At the r²SCAN level, an O atom (bonded to 1 In, 1 Ga and 1 Zn; 3.81 Å from the defect) at interstitial H (charge +1; as a hydroxyl; nearest metals Ga at 2.4 Å, In at 2.7 Å, Ga at 2.8 Å, Zn at 2.9 Å and Ga at 2.9 Å) in a-InGaZnO4 at a low density of 5.53 g/cm³ (remark: not checked against measurements; a learned potential made the glass; without the cell's charged background, about 0.2 eV higher per unit of positive charge; with the core hole its sign may differ) shows an initial-state O 1s binding-energy shift (relative to its element's mean in the defect-free film) of -0.14 eV and an initial-state O 1s binding-energy shift (relative to the same atom without the defect) of 0.17 eV.